First-principles data

[r²SCAN] LuFe4Ge2 (P42/mnm): mean Bader basin volume (Lu) = 14.8 Å³, mean Bader basin volume (Fe) = 12.9 Å³, mean Bader basin volume (Ge) = 18.5 Å³
[r²SCAN] Ca₃MgRh (C2/m): mean Bader basin volume (Ca) = 18.5 Å³, mean Bader basin volume (Mg) = 36.7 Å³, mean Bader basin volume (Rh) = 52.3 Å³
[r²SCAN] Sc4In3Sn (Pmm2): mean Bader basin volume (Sc) = 13.7 Å³, mean Bader basin volume (In) = 34.1 Å³, mean Bader basin volume (Sn) = 36.0 Å³
[r²SCAN] TiFeNi₂ (P4/mmm): mean Bader basin volume (Ti) = 9.1 Å³, mean Bader basin volume (Fe) = 12.2 Å³, mean Bader basin volume (Ni) = 12.9 Å³
[r²SCAN] Y₂Fe₂Rh₃B₄ (Fmmm): mean Bader basin volume (Y) = 14.8 Å³, mean Bader basin volume (Fe) = 12.3 Å³, mean Bader basin volume (Rh) = 17.7 Å³, mean Bader basin volume (B) = 9.5 Å³
[r²SCAN] Ti₂TaB₆ (P6/mmm): mean Bader basin volume (Ti) = 8.3 Å³, mean Bader basin volume (Ta) = 11.4 Å³, mean Bader basin volume (B) = 8.4 Å³
[r²SCAN+U] MnPuF₆·3H₂O (Cc): mean Bader basin volume (Mn) = 10.0 Å³, mean Bader basin volume (Pu) = 14.4 Å³, mean Bader basin volume (O) = 16.7 Å³, mean Bader basin volume (H) = 1.8 Å³, mean Bader basin volume (F) = 13.9 Å³
[r²SCAN] Ca₃Ag₂Zn (Cmmm): mean Bader basin volume (Ca) = 15.2 Å³, mean Bader basin volume (Ag) = 35.0 Å³, mean Bader basin volume (Zn) = 33.1 Å³